DFT results

Compound  Space group  System  Method  Remark  Result
the aqueous oxidation of the Si-Si bond of SiH2(OH)-SiH2F (a cluster model of silicon) by HO2⁻  -  3 further explicit waters, etchant at 1 mol/L, multistep oxidation  PBE0-D3(BJ)/SMD//B3LYP-D4  this method missed its lab check  Gibbs energy of the reactant complex relative to the separated reactants (25 °C) -21.8 kJ/mol; Gibbs energy of the first transition state relative to the separated reactants (Si-O forms and 2 H transfers, 25 °C) -7.2 kJ/mol; Gibbs energy of the intermediate relative to the separated reactants (with the bond whole, 25 °C) -36.1 kJ/mol; Gibbs energy of the second transition state relative to the separated reactants (Si-O forms, Si-Si breaks, O-O breaks and 3 H transfers, 25 °C) -14.9 kJ/mol; Gibbs energy of the product complex relative to the separated reactants (25 °C) -573.3 kJ/mol
gaseous AlF2I  -  -  PBE0-D3(BJ)  -  Al-F distance (centre to ligand) 1.633 Å; Al-I distance (centre to ligand) 2.428 Å; intrinsic atomic orbital charge on the central Al 1.37 e; Bader charge on the central Al 2.45 e
gas-phase dissociation PGMEA⁻ (in loosely held pieces) → CH3OCH2C(CH3)OC(O)CH3 + H⁻  -  parent molecule: 1-methoxy-2-propyl acetate  ωB97M-V//ωB97X-D3(BJ)  not checked against measurements; the ion is at best metastable  dissociation energy at 0 K 3.21 eV
cubic LiPdGa2  Fm-3m, No. 225  -  r2SCAN + Boltzmann transport with electron-phonon scattering  this method missed its lab check  phonon-limited resistivity at 295 K 10.6 μΩ cm; electron mean free path at 295 K, as ρλ over the phonon-limited resistivity 10.8 nm